Task: estimate the PBE+D3(BJ) result for 1T-PtSe2 (shear strain of +2.25% between the [1-100] and [0001] directions).
Answer: mean distance to the nearest neighbour 2.523 Å, shortest distance from Pt to its first shell of neighbours 2.523 Å and longest distance from Pt to its first shell of neighbours 2.531 Å

Task: estimate the DFT (PBE) result for Ba2ZrTiO6 (space group P4mm) (ε_biax = +3% in the (110) plane, all other strains zero).
Answer: mean distance to the nearest neighbour 2.196 Å, shortest distance from Zr to its first shell of neighbours 2.028 Å and longest distance from Zr to its first shell of neighbours 2.419 Å

Q: What does DFT (PBEsol) give for NiFe2 (space group P-3m1) (in the NiAl2 lattice)?
A: The mean distance to the nearest neighbour is 2.578 Å and the mean distance from the Fe site to its 3 nearest neighbours is 2.578 Å.

Task: estimate the DFT (PBE) result for LiMg6InO8 (space group P4/mmm) (in the LiMg6GaO8 lattice).
Answer: mean distance to the nearest neighbour 2.052 Å and mean distance from the In site to its 6 nearest neighbours 2.115 Å

Q: What does DFT (PBE) give for Pd?
A: The mean distance to the nearest neighbour is 2.788 Å, the lattice constant a is 3.943 Å and the mean distance from the Pd site to its 12 nearest neighbours is 2.788 Å.
In the lab, it shows a = 3.89 Å (cubic).

Task: estimate the DFT-LDA result for a free-standing 2D crystal of AlN.
Answer: mean distance to the nearest neighbour 1.789 Å, height between the outermost atoms 0.000 Å, lattice constant a 3.098 Å and mean distance from the Al site to its 3 nearest neighbours 1.789 Å

Q: What does DFT (PBE) give for a sheet of In2TeSe (+2% biaxial strain in its plane)?
A: The mean distance to the nearest neighbour is 2.797 Å, the height between the outermost atoms is 5.389 Å, the shortest distance from Te to its first shell of neighbours is 2.869 Å and the longest distance from Te to its first shell of neighbours is 2.869 Å.

Q: What does DFT (PBE) give for PbSiGe2 (space group P3m1) (in the SnSiGe2 lattice)?
A: The mean distance to the nearest neighbour is 2.481 Å and the mean distance from the Pb site to its 4 nearest neighbours is 2.658 Å.

Q: What does DFT (PBE) give for MgLa2TiO6 (space group R-3) (in the MgLa2WO6 lattice)?
A: The mean distance to the nearest neighbour is 2.091 Å and the mean distance from the Ti site to its 6 nearest neighbours is 1.987 Å.

Task: estimate the DFT (PBEsol) result for In3GaPSb3 (space group Pmm2) (in the In3GaAsSb3 lattice).
Answer: mean distance to the nearest neighbour 2.697 Å and mean distance from the P site to its 4 nearest neighbours 2.631 Å

Q: What does DFT (PBE) give for SiZrO4 (space group I-4m2) (ε_biax = -3.6% in the (001) plane, all other strains zero)?
A: The mean distance to the nearest neighbour is 1.805 Å, the shortest distance from O to its first shell of neighbours is 1.737 Å and the longest distance from O to its first shell of neighbours is 1.830 Å.

Q: What does rev-vdW-DF2 give for WMoSTe3 (space group P3m1) (+2% biaxial strain in the (0001) plane, other dimensions held)?
A: The mean distance to the nearest neighbour is 2.651 Å, the shortest distance from Mo to its first shell of neighbours is 2.480 Å and the longest distance from Mo to its first shell of neighbours is 2.747 Å.

Task: estimate the DFT (PBEsol) result for a free-standing 2D crystal of TaSe2 (under an in-plane biaxial strain of +1%).
Answer: mean distance to the nearest neighbour 2.595 Å, height between the outermost atoms 3.319 Å, shortest distance from Se to its first shell of neighbours 2.595 Å and longest distance from Se to its first shell of neighbours 2.595 Å

Q: What does DFT (PBE) give for MoCrO4 (space group Cmm2) (uniaxially strained by +2% along [100], zero transverse strain)?
A: The mean distance to the nearest neighbour is 1.961 Å, the shortest distance from O to its first shell of neighbours is 1.956 Å and the longest distance from O to its first shell of neighbours is 2.008 Å.

Q: What does DFT (PBE) give for ordered Hf0.5Ti0.5Si2 (space group Amm2) (uniaxially strained by +1.5% along [100], zero transverse strain)?
A: The mean distance to the nearest neighbour is 2.556 Å, the shortest distance from Si to its first shell of neighbours is 2.424 Å and the longest distance from Si to its first shell of neighbours is 2.804 Å.

Q: What does DFT-LDA give for HfO2 (space group Fm-3m) (in the CeO2 lattice)?
A: The mean distance to the nearest neighbour is 2.323 Å and the mean distance from the Hf site to its 8 nearest neighbours is 2.323 Å.

Q: What does DFT (PBE) give for ordered Ta0.5Nb0.5N (space group Pmm2) (ε_biax = +2.4% in the (100) plane, all other strains zero)?
A: The mean distance to the nearest neighbour is 2.262 Å, the shortest distance from Ta to its first shell of neighbours is 2.244 Å and the longest distance from Ta to its first shell of neighbours is 2.269 Å.

Task: estimate the DFT (PBEsol) result for a free-standing 2D crystal of ordered HfSe0.75S1.25 (under an in-plane biaxial strain of -1.2%).
Answer: mean distance to the nearest neighbour 2.551 Å, height between the outermost atoms 3.284 Å, shortest distance from Se to its first shell of neighbours 2.643 Å and longest distance from Se to its first shell of neighbours 2.656 Å

Q: What does DFT (PBEsol) give for NbMoRu2 (space group P4/mmm) (ε_biax = +1.5% in the (100) plane, all other strains zero)?
A: The mean distance to the nearest neighbour is 2.724 Å, the shortest distance from Ru to its first shell of neighbours is 2.690 Å and the longest distance from Ru to its first shell of neighbours is 2.886 Å.

Task: estimate the DFT (PBE) result for NiAl (space group P-6m2) (on the lattice of NiPt).
Answer: mean distance to the nearest neighbour 2.642 Å and mean distance from the Al site to its 12 nearest neighbours 2.682 Å

Q: What does DFT (PBE) give for a free-standing 2D crystal of ScSbTe3?
A: The mean distance to the nearest neighbour is 2.941 Å, the height between the outermost atoms is 7.257 Å, the lattice constant a is 4.213 Å, the lattice constant b is 7.364 Å and the mean distance from the Sc site to its 6 nearest neighbours is 2.979 Å.

Q: What does DFT (PBEsol) give for rutile MnF2 (space group P42/mnm) (+3.6% biaxial strain in the (001) plane, other dimensions held) (remark: not the ground state)?
A: The mean distance to the nearest neighbour is 2.154 Å, the shortest distance from F to its first shell of neighbours is 2.154 Å and the longest distance from F to its first shell of neighbours is 2.209 Å.

Task: estimate the DFT (r2SCAN) result for SnSiGeO6 (space group P1) (-4.5% biaxial strain in the (001) plane, other dimensions held).
Answer: mean distance to the nearest neighbour 1.692 Å, shortest distance from Ge to its first shell of neighbours 1.725 Å and longest distance from Ge to its first shell of neighbours 1.753 Å

Task: estimate the DFT (PBEsol) result for Sr2TiPbO6 (space group P4/mmm) (on the lattice of Ba2TiPbO6).
Answer: mean distance to the nearest neighbour 2.181 Å and mean distance from the Sr site to its 12 nearest neighbours 2.918 Å